| formula | symmetry | functional | remark | ω_max(Γ) [cm^-1] |
|---|---|---|---|---|
| Mn2Ni3 | No. 166 | MEAM (force field) | without LO-TO splitting | 287 |
| Nb2MoSi2 | No. 127 | PET-OMat-S (machine-learned potential) | without LO-TO splitting | 462 |